{"compound": "RbAgCuBr4", "space_group": "P4/nmm, No. 129", "method": "DFT-PBEsol", "volume [Å³ per atom]": 34}